PBE predicts that Co2Si (space group P63/mmc) has a density ρ of 7.576 g/cc, an average distance from each atom to its closest neighbor of 2.311 Å, an a-axis lattice constant of 3.887 Å, a lattice parameter c of 4.890 Å and an avg. 1NN shell distance (Co site) of 2.488 Å. Measurements on Co2Si (Pnma) find a density of 7.28 g/cm³ (273 K).